Calculated properties

- Mg6SeSTe4 in Cm: DFT (r2SCAN) density 4.463 g/cc, avg. NN distance rNN 2.806 Å, unit-cell parameter a 21.10 Å, length of lattice vector b 4.067 Å, c-axis lattice parameter 7.051 Å, conventional-cell β 109.4 deg
- monoclinic LaLuTa2O8 in No. 3: DFT-PBEsol density 8.753 g/cc, avg. NN distance rNN 1.989 Å, unit-cell parameter a 5.172 Å, length of lattice vector b 5.548 Å, c-axis lattice parameter 5.351 Å, conventional-cell β 96.73 deg
- cubic IrPt3 in No. 221: DFT-PBE density 21.06 g/cc, avg. NN distance rNN 2.788 Å, unit-cell parameter a 3.943 Å, mean Pt–neighbor distance (12 nearest neighbors) 2.788 Å, mean Ir–neighbor distance (12 nearest neighbors) 2.788 Å
- monoclinic ordered SnTe1.5Se0.5 in No. 8: PBE+D3(BJ) density 6.752 g/cc, avg. NN distance rNN 2.900 Å, unit-cell parameter a 13.27 Å, length of lattice vector b 4.177 Å, c-axis lattice parameter 7.272 Å, conventional-cell β 121.4 deg
- trigonal Au3Cu3In2Sn in No. 156: DFT-PBE density 10.64 g/cc, avg. NN distance rNN 2.664 Å, unit-cell parameter a 4.433 Å, c-axis lattice parameter 10.36 Å, mean Cu–neighbor distance (10 nearest neighbors) 2.842 Å
- monoclinic ordered In2Sn0.5Ge0.5SiO7 in No. 8: DFT-PBEsol density 5.463 g/cc, avg. NN distance rNN 1.800 Å, unit-cell parameter a 10.78 Å, length of lattice vector b 8.849 Å, c-axis lattice parameter 6.560 Å, conventional-cell β 115.3 deg
- tetragonal GeBi2Te4 in No. 119: DFT (r2SCAN) density 7.065 g/cc, avg. NN distance rNN 3.046 Å, unit-cell parameter a 6.205 Å, c-axis lattice parameter 12.22 Å, mean Bi–neighbor distance (6 nearest neighbors) 3.114 Å; vs measured: GeBi2Te4 (trigonal, R-3m): density = 7.512 g/cm³ (X-ray density)
- orthorhombic ordered CsYCdTe0.5Se2.5 in No. 38: DFT-PBE density 4.788 g/cc, avg. NN distance rNN 2.895 Å, unit-cell parameter a 11.42 Å, length of lattice vector b 4.331 Å, c-axis lattice parameter 16.69 Å, mean Se–neighbor distance (3 nearest neighbors) 2.821 Å
- orthorhombic YFeNi2Pt2 in No. 38: DFT-PBEsol density 11.94 g/cc, avg. NN distance rNN 2.506 Å, unit-cell parameter a 4.005 Å, length of lattice vector b 5.325 Å, c-axis lattice parameter 8.509 Å, mean Ni–neighbor distance (6 nearest neighbors) 2.449 Å
- monoclinic Ni5Pd3Ag2Cu2In4 in No. 8: DFT-PBEsol density 10.25 g/cc, avg. NN distance rNN 2.624 Å, unit-cell parameter a 10.89 Å, length of lattice vector b 8.811 Å, c-axis lattice parameter 5.509 Å, conventional-cell β 119.9 deg
- triclinic ScInGa2Al4O12 in No. 1: DFT-PBEsol density 4.601 g/cc, avg. NN distance rNN 1.823 Å, unit-cell parameter a 6.139 Å, length of lattice vector b 6.385 Å, c-axis lattice parameter 6.585 Å, mean In–neighbor distance (6 nearest neighbors) 2.149 Å
- rhombohedral Zr3SnGeC3 in No. 160: DFT-PBE density 5.802 g/cc, avg. NN distance rNN 2.223 Å, unit-cell parameter a 8.030 Å, c-axis lattice parameter 7.704 Å, mean Sn–neighbor distance (4 nearest neighbors) 2.397 Å, mean Zr–neighbor distance (4 nearest neighbors) 2.339 Å